DFT results

formula; space group; functional; result
cesium calcium yttrium telluride CsCaYTe₃; No. 63; DFT-PBE; "lattice parameter a 4.757 Å; unit cell dimension b 17.42 Å; c lattice constant 12.27 Å"
magnesium cadmium tin oxide MgCdSn₂O₆; No. 146; mBJ; "calculated largest energy gap near the Fermi level 3.499 eV; calculated E_gap (HOMO-LUMO) 3.499 eV"